| Compound | Symmetry | Functional | Computed band gap [eV] |
|---|---|---|---|
| La₂AuInSe₅ | Cmc2₁ | r2SCAN+rVV10 | 1.14 |